Relaxed structures from a DFT study of interstitial F at the P core of the 30° Shockley partial in InP (F-43m)

They can include metastable forms and reference structures, such as a clean host or a free molecule. Learned potentials proposed many of the starting structures, and made any amorphous part.

The defect in the dipole's cell (FIn288P288, charge -3), relaxed in r2SCAN:
577
Lattice="22.3452 -20.4671 0.9988 21.172 20.4671 -0.9253 0 0 16.707" pbc="T T T"
P 13.006 9.787 -0.41
In 27.55 7.216 -0.253
In 15.434 10.628 -0.276
In 29.911 10.641 -0.332
P 17.891 6.376 -0.233
P 25.144 6.37 -0.195
In 20.308 7.218 -0.194
P 20.285 9.776 -0.204
P 27.516 9.771 -0.25
In 22.698 10.624 -0.198
P 15.469 13.192 -0.246
P 22.701 13.18 -0.152
In 17.893 14.04 -0.165
In 25.107 14.033 -0.186
In 25.217 3.815 -0.138
P 17.969 16.598 -0.066
P 25.13 16.587 -0.095
In 20.393 17.467 -0.041
In 27.997 -2.982 0.229
In 13.529 -2.973 0.261
P 32.979 -3.737 0.367
In 11.178 -6.561 0.488
In 32.952 -6.319 0.482
P 11.227 -4.051 0.496
P 8.74 -7.288 0.634
In 6.348 -3.006 0.764
In 35.42 -2.928 0.856
P 6.371 -0.449 0.945
In 4.045 0.466 1.029
P 42.96 -0.441 1.122
In 40.568 0.422 1.181
P 35.626 -0.395 1.29
P 4.401 3.002 1.258
In 6.861 3.822 1.321
P 6.923 6.384 1.427
In 35.929 3.883 1.525
P 35.972 6.433 1.563
In 9.363 7.203 1.612
P 9.96 -0.644 1.668
P 11.886 2.912 1.702
P 33.523 3.124 1.692
In 31.147 7.285 1.708
P 31.132 9.83 1.74
In 11.797 10.671 1.66
In 14.292 3.818 1.828
P 14.242 6.379 1.755
P 28.764 6.383 1.83
In 16.665 7.222 1.845
P 16.655 9.782 1.822
In 26.313 10.624 1.846
P 19.178 2.97 1.943
In 28.826 3.824 1.888
P 21.524 6.37 1.901
In 23.934 7.219 1.893
P 23.906 9.775 1.887
In 19.074 10.629 1.883
P 19.095 13.188 1.926
P 26.308 13.178 1.887
In 21.509 14.042 1.946
P 31.266 -0.453 1.976
In 12.27 0.382 2.021
P 26.428 2.967 1.954
In 21.59 3.814 1.962
P 21.57 16.6 2.045
In 23.982 17.467 2.022
P 16.905 -0.431 2.132
P 24.176 -0.445 2.1
In 19.309 0.418 2.104
In 26.575 0.413 2.066
P 19.53 -17.484 2.306
In 21.938 -16.621 2.26
P 22.008 -14.063 2.341
In 24.426 -13.213 2.347
In 21.996 -6.396 2.333
P 21.928 -3.841 2.252
In 17.085 -2.98 2.28
In 24.341 -2.997 2.262
In 33.511 0.658 2.335
In 17.203 -13.196 2.402
P 24.447 -10.653 2.372
P 17.205 -10.643 2.426
In 19.613 -9.796 2.374
In 26.87 -9.81 2.418
P 19.585 -7.241 2.35
P 26.858 -7.249 2.381
In 14.747 -6.394 2.433
P 14.692 -3.84 2.37
P 29.232 -3.838 2.351
In 31.653 -2.952 2.392
In 29.281 -6.396 2.456
In 9.965 -3.109 2.486
P 31.728 -10.684 2.557
In 12.377 -9.82 2.57
P 12.358 -7.274 2.61
P 34.166 -7.217 2.598
In 7.536 -6.436 2.732
In 36.601 -6.4 2.831
P 7.561 -3.889 2.801
P 36.663 -3.839 2.927
In 7.823 0.416 2.862
In 39.112 -3.011 3.029
P 2.966 -0.442 3.139
In 0.583 0.433 3.186
P 39.378 -0.461 3.255
In 36.986 0.372 3.362
P 8.132 2.924 3.395
P 37.1 2.957 3.578
In 10.597 3.71 3.738
P 10.585 6.301 3.72
In 34.777 7.266 3.668
In 32.38 3.983 3.808
P 32.347 6.512 3.799
In 12.999 7.208 3.827
P 13.008 9.785 3.768
In 29.927 10.66 3.84
P 17.888 6.371 3.946
In 27.556 7.235 3.92
P 27.527 9.79 3.925
In 15.432 10.634 3.901
P 15.46 13.2 3.932
P 15.523 2.966 3.956
P 30.036 2.966 3.963
In 17.946 3.812 4.018
In 25.215 3.819 4.034
P 25.152 6.376 3.979
In 20.306 7.218 3.984
P 20.289 9.777 3.971
In 22.703 10.631 3.98
P 22.72 13.19 4.023
In 17.886 14.04 4.018
In 25.13 14.051 3.992
In 30.122 0.386 4.103
P 22.814 2.967 4.057
P 17.952 16.599 4.125
P 25.197 16.61 4.08
In 20.375 17.463 4.145
P 27.732 -0.452 4.191
P 20.569 -0.44 4.177
In 15.648 0.416 4.203
In 22.964 0.414 4.173
P 23.129 -17.475 4.347
In 20.712 -2.99 4.331
P 13.212 -0.437 4.295
In 18.32 -16.632 4.404
In 25.554 -16.616 4.355
P 25.631 -14.057 4.441
In 20.8 -13.213 4.435
P 23.209 -7.246 4.43
In 18.376 -6.395 4.439
P 18.312 -3.842 4.359
P 25.564 -3.849 4.37
In 27.983 -2.996 4.414
P 18.391 -14.068 4.478
In 28.06 -13.217 4.509
P 20.815 -10.652 4.462
P 28.094 -10.651 4.517
In 16.003 -9.797 4.522
In 23.23 -9.804 4.457
P 15.973 -7.247 4.504
In 25.629 -6.405 4.458
P 32.992 -3.728 4.54
In 13.479 -2.982 4.45
P 13.605 -10.66 4.624
In 30.522 -9.798 4.626
P 30.535 -7.222 4.564
In 11.118 -6.361 4.674
In 32.955 -6.313 4.657
P 11.065 -3.777 4.693
P 8.734 -7.257 4.813
In 6.442 -2.996 4.936
In 35.459 -2.972 5.027
P 6.742 -0.441 5.069
In 33.595 0.651 5.133
In 4.302 0.42 5.168
P 42.896 -0.444 5.325
In 40.505 0.425 5.39
P 4.447 2.979 5.424
P 35.841 -0.471 5.492
In 6.893 3.803 5.486
P 6.937 6.371 5.592
In 35.955 3.893 5.683
P 35.98 6.442 5.745
In 9.371 7.198 5.781
In 11.796 10.672 5.836
P 11.842 2.884 5.917
P 33.566 3.102 5.865
P 14.232 6.357 5.938
In 31.14 7.296 5.905
P 31.13 9.837 5.919
In 14.273 3.788 6.023
In 28.814 3.83 6.029
P 28.758 6.389 6.002
In 16.657 7.214 6.021
P 16.653 9.777 5.996
In 26.314 10.623 6.024
P 19.192 2.973 6.117
P 26.418 2.968 6.127
In 21.601 3.819 6.138
P 21.53 6.374 6.076
In 23.939 7.22 6.067
P 23.907 9.775 6.064
In 19.075 10.625 6.058
P 19.103 13.185 6.098
P 26.305 13.175 6.072
In 21.518 14.045 6.118
P 16.973 -0.439 6.247
P 31.469 -0.382 6.179
In 19.363 0.422 6.247
P 21.589 16.604 6.21
In 24.004 17.479 6.184
P 24.144 -0.448 6.287
In 26.534 0.414 6.264
In 21.927 -16.62 6.442
P 21.922 -3.84 6.434
In 17.099 -2.989 6.437
In 24.334 -2.998 6.442
P 19.515 -17.482 6.484
P 22.003 -14.061 6.519
In 24.421 -13.205 6.528
P 24.448 -10.645 6.548
P 19.581 -7.239 6.533
In 21.993 -6.395 6.513
P 14.71 -3.861 6.513
P 29.259 -3.814 6.524
In 12.102 0.388 6.506
In 17.209 -13.19 6.577
P 17.204 -10.637 6.608
In 19.613 -9.794 6.554
In 26.873 -9.802 6.597
P 26.868 -7.239 6.557
In 14.76 -6.412 6.594
In 29.292 -6.377 6.631
In 31.684 -2.907 6.567
P 31.731 -10.689 6.731
In 12.378 -9.828 6.706
P 12.365 -7.284 6.699
P 34.162 -7.217 6.774
In 7.531 -6.441 6.925
In 9.931 -3.107 6.921
In 36.597 -6.404 7.02
P 7.528 -3.898 7.032
P 36.65 -3.845 7.134
In 39.09 -2.997 7.218
P 3.045 -0.429 7.242
In 0.645 0.431 7.309
In 7.658 0.42 7.343
P 39.31 -0.443 7.473
In 36.92 0.452 7.612
P 8.095 2.951 7.599
P 9.947 -0.636 7.722
P 37.101 3.008 7.768
In 34.763 7.28 7.845
In 10.569 3.729 7.948
P 10.578 6.316 7.901
P 13.008 9.789 7.944
In 32.365 3.901 7.955
P 32.354 6.454 7.965
In 12.997 7.213 8.005
In 29.912 10.644 8.02
P 15.561 2.974 8.133
P 29.999 3 8.128
P 17.9 6.388 8.121
In 27.551 7.218 8.101
P 20.292 9.783 8.149
P 27.518 9.773 8.104
In 15.436 10.629 8.078
P 15.47 13.193 8.107
In 30.176 0.452 8.208
P 22.814 2.965 8.238
In 17.97 3.834 8.191
In 25.218 3.817 8.215
P 25.146 6.372 8.158
In 20.317 7.227 8.16
In 22.705 10.632 8.157
P 22.713 13.189 8.202
In 17.895 14.041 8.188
In 25.12 14.048 8.172
P 27.782 -0.435 8.336
P 17.972 16.599 8.286
P 25.16 16.601 8.264
In 20.396 17.467 8.312
P 13.539 -0.483 8.428
P 20.538 -0.435 8.374
In 15.87 0.438 8.357
In 22.94 0.411 8.365
P 23.145 -17.477 8.513
In 25.573 -16.625 8.518
P 18.295 -3.835 8.543
P 25.575 -3.839 8.543
In 20.7 -2.986 8.511
In 18.332 -16.62 8.589
P 25.638 -14.063 8.606
In 20.803 -13.207 8.614
P 20.82 -10.648 8.638
In 23.234 -9.799 8.635
P 23.216 -7.241 8.605
In 18.363 -6.39 8.619
In 25.635 -6.397 8.632
In 13.55 -3.033 8.627
In 27.995 -2.981 8.582
P 18.395 -14.059 8.657
In 28.071 -13.232 8.678
P 28.095 -10.661 8.691
In 15.987 -9.797 8.702
P 15.957 -7.243 8.69
P 30.53 -7.224 8.739
P 32.978 -3.738 8.72
P 13.577 -10.632 8.804
In 30.52 -9.799 8.797
In 11.184 -6.57 8.841
In 32.951 -6.319 8.835
P 11.234 -4.06 8.851
P 8.744 -7.285 8.988
In 6.372 -2.945 9.133
In 35.418 -2.928 9.208
P 6.523 -0.414 9.447
In 4.167 0.438 9.396
P 42.962 -0.441 9.468
In 40.571 0.424 9.53
P 35.622 -0.394 9.642
P 4.419 2.993 9.613
In 6.874 3.805 9.684
P 6.929 6.376 9.781
In 35.927 3.884 9.878
P 35.971 6.435 9.917
P 10.056 -0.66 9.954
P 33.522 3.125 10.045
In 9.363 7.213 9.959
In 11.799 10.675 10.014
P 11.895 2.914 10.073
P 14.249 6.382 10.11
In 31.148 7.286 10.061
P 31.134 9.83 10.091
In 14.299 3.819 10.19
In 28.826 3.824 10.241
P 28.764 6.384 10.183
In 16.67 7.226 10.2
In 23.939 7.223 10.247
P 16.658 9.786 10.176
P 23.91 9.779 10.242
In 19.077 10.632 10.236
In 26.318 10.63 10.2
P 26.317 13.184 10.243
P 31.263 -0.453 10.329
P 19.188 2.975 10.3
P 26.428 2.968 10.308
In 21.598 3.82 10.317
P 21.529 6.376 10.255
P 19.098 13.19 10.279
In 21.513 14.045 10.298
In 26.574 0.413 10.419
P 21.574 16.602 10.397
In 23.987 17.472 10.371
P 16.957 -0.428 10.512
P 24.174 -0.443 10.453
In 12.295 0.395 10.463
In 19.351 0.424 10.469
In 21.942 -16.622 10.613
P 21.928 -3.839 10.605
In 17.102 -2.981 10.637
In 24.341 -2.995 10.615
P 19.532 -17.483 10.658
P 22.009 -14.062 10.693
In 24.428 -13.214 10.699
P 24.447 -10.653 10.724
In 19.612 -9.795 10.727
P 19.584 -7.24 10.703
P 26.858 -7.249 10.733
In 21.995 -6.394 10.686
P 14.712 -3.854 10.742
P 29.231 -3.837 10.703
In 31.653 -2.952 10.745
In 33.508 0.658 10.688
In 17.202 -13.195 10.755
P 17.203 -10.641 10.779
In 26.871 -9.81 10.769
In 14.755 -6.406 10.793
In 29.28 -6.395 10.808
In 9.989 -3.093 10.848
P 31.729 -10.676 10.906
In 12.378 -9.818 10.925
P 12.361 -7.271 10.969
P 34.166 -7.214 10.951
In 7.546 -6.426 11.088
In 36.601 -6.398 11.183
P 7.58 -3.882 11.156
P 36.662 -3.838 11.279
In 39.111 -3.01 11.38
P 2.97 -0.436 11.466
In 0.589 0.436 11.524
In 8.186 0.417 11.487
P 39.374 -0.459 11.601
In 36.983 0.372 11.711
P 8.161 2.97 11.763
P 37.099 2.958 11.93
In 34.776 7.267 12.023
In 10.602 3.758 12.101
P 10.593 6.341 12.063
P 13.013 9.796 12.122
In 32.38 3.984 12.161
P 32.346 6.512 12.153
In 13.008 7.221 12.181
In 29.93 10.658 12.193
P 15.532 2.971 12.315
P 30.036 2.966 12.317
P 17.891 6.375 12.301
P 25.154 6.377 12.333
In 20.308 7.221 12.338
In 27.558 7.236 12.273
P 20.29 9.779 12.325
P 27.529 9.791 12.279
In 15.437 10.64 12.255
In 22.703 10.632 12.333
P 15.461 13.204 12.285
In 25.129 14.051 12.344
P 22.817 2.968 12.412
In 17.952 3.817 12.373
In 25.217 3.82 12.388
P 22.719 13.19 12.376
In 17.886 14.042 12.37
P 25.193 16.609 12.431
P 27.731 -0.452 12.545
P 20.581 -0.439 12.55
In 22.973 0.416 12.534
In 30.121 0.386 12.457
P 17.95 16.6 12.476
In 20.371 17.465 12.492
In 15.685 0.425 12.575
P 23.134 -17.473 12.699
In 25.561 -16.617 12.702
P 18.319 -3.844 12.719
P 25.563 -3.848 12.723
In 20.718 -2.99 12.688
P 13.277 -0.442 12.658
In 18.319 -16.631 12.755
P 18.391 -14.067 12.83
P 25.634 -14.057 12.791
In 20.8 -13.212 12.786
P 20.814 -10.651 12.814
In 23.23 -9.803 12.808
P 23.209 -7.245 12.782
In 18.378 -6.396 12.795
In 25.629 -6.405 12.81
In 13.488 -2.983 12.815
In 27.983 -2.996 12.767
In 28.064 -13.216 12.856
P 28.095 -10.649 12.869
In 16.004 -9.8 12.879
P 15.977 -7.251 12.866
P 30.535 -7.219 12.916
P 32.992 -3.726 12.893
P 13.605 -10.659 12.98
In 30.523 -9.794 12.978
In 11.122 -6.348 13.034
In 32.956 -6.311 13.01
F 9.975 0.155 13.045
P 11.07 -3.764 13.06
P 8.742 -7.26 13.165
In 6.439 -2.997 13.282
In 35.459 -2.97 13.38
P 6.679 -0.443 13.413
In 4.269 0.433 13.506
In 33.595 0.651 13.486
P 42.885 -0.442 13.659
In 40.497 0.426 13.735
P 35.841 -0.47 13.844
P 4.448 2.988 13.777
In 6.899 3.815 13.843
P 6.937 6.382 13.946
In 35.955 3.892 14.036
P 35.98 6.441 14.099
In 9.371 7.209 14.131
P 11.822 2.93 14.248
P 33.566 3.103 14.219
In 11.798 10.676 14.189
P 14.229 6.349 14.29
In 31.141 7.295 14.259
P 16.651 9.774 14.35
P 31.131 9.837 14.274
In 14.264 3.774 14.382
In 28.814 3.83 14.383
P 21.528 6.372 14.43
P 28.758 6.389 14.356
In 16.651 7.21 14.376
In 23.937 7.217 14.421
P 23.904 9.771 14.418
In 19.072 10.623 14.411
In 26.311 10.616 14.376
P 26.298 13.167 14.424
P 31.469 -0.381 14.532
P 19.191 2.972 14.473
P 26.419 2.968 14.482
In 21.599 3.816 14.493
P 19.098 13.183 14.451
In 21.512 14.043 14.469
In 23.989 17.479 14.527
P 16.972 -0.44 14.626
P 24.148 -0.448 14.647
In 11.713 0.385 14.557
In 19.358 0.421 14.615
In 26.537 0.413 14.62
P 21.578 16.601 14.561
P 19.513 -17.481 14.835
In 21.925 -16.618 14.79
P 21.924 -3.842 14.792
In 17.096 -2.99 14.792
In 24.336 -2.999 14.797
P 22.003 -14.059 14.87
In 17.21 -13.191 14.932
In 24.421 -13.203 14.876
P 24.449 -10.644 14.9
In 19.614 -9.794 14.909
In 26.874 -9.801 14.948
P 19.583 -7.24 14.889
P 26.868 -7.238 14.91
In 21.994 -6.396 14.868
P 14.71 -3.862 14.88
P 29.26 -3.814 14.878
In 31.684 -2.907 14.921
P 17.206 -10.639 14.964
In 14.76 -6.409 14.954
In 29.293 -6.378 14.985
P 31.73 -10.68 15.084
In 12.378 -9.825 15.061
P 12.364 -7.28 15.057
P 34.163 -7.214 15.128
In 7.527 -6.458 15.272
In 9.909 -3.097 15.281
In 36.598 -6.402 15.374
P 7.517 -3.919 15.373
P 36.65 -3.843 15.487
In 39.09 -2.996 15.571
P 2.997 -0.426 15.571
In 7.626 0.419 15.621
In 0.606 0.434 15.652
P 39.313 -0.442 15.826
In 36.922 0.452 15.966
P 8.08 2.942 15.956
P 9.847 -0.653 16.144
P 37.101 3.007 16.12
In 34.764 7.278 16.199
In 10.553 3.734 16.289
In 32.366 3.901 16.309
P 10.571 6.321 16.253
P 32.354 6.454 16.32
In 12.993 7.21 16.353
P 15.546 2.956 16.485
P 29.999 3 16.482
In 17.952 3.819 16.542
P 13.381 -0.457 16.611
In 30.178 0.452 16.562
P 22.812 2.963 16.593
P 20.535 -0.437 16.735
P 27.785 -0.436 16.692
In 15.742 0.4 16.692
In 22.937 0.41 16.723
P 23.136 -17.475 16.864
In 18.332 -16.621 16.942
In 25.563 -16.616 16.861
P 18.293 -3.836 16.899
P 25.577 -3.84 16.898
In 20.697 -2.989 16.866
P 18.396 -14.061 17.011
P 25.634 -14.057 16.959
In 20.804 -13.208 16.967
In 28.067 -13.224 17.028
P 28.094 -10.656 17.045
P 20.821 -10.649 16.992
In 23.236 -9.801 16.988
P 15.957 -7.243 17.047
P 23.217 -7.243 16.959
In 18.363 -6.39 16.974
In 25.636 -6.398 16.986
In 15.987 -9.796 17.058
P 30.531 -7.224 17.094
P 13.578 -10.634 17.157
In 30.521 -9.8 17.155
